Simulation summary

(111)-oriented η-carbide W6Fe6C surface / r2SCAN meta-GGA / surface energy per unit area: 3.19 J m-2
(10-17)-oriented rhombohedral Sn4P3 surface [R-3m, rhombohedral] / r2SCAN meta-GGA / surface energy per unit area: 0.43 J m-2
Er3Sb2Se [Immm], (103) surface / r2SCAN meta-GGA / surface energy per unit area: 0.58 J m-2
Sc2MgN [P63/mmc], (0001) surface / DFT-LDA / surface energy per unit area: 1.10 J m-2